DFT results

Compound; Symmetry; Case; Theory; Remark; Shortest Zn-O bond length at the Zn core [Å]; max. Zn-O bond length, Zn core [Å]
ZnO (zinc oxide); P6_3mc; 30° basal-plane Shockley partial, Burgers vector 1/3⟨1-100⟩, line along ⟨11-20⟩, glide plane (0001), core structure: glide set, unreconstructed, dipole array with cores 15 Å apart; r2SCAN; not checked against measurements; 1.87; 2.04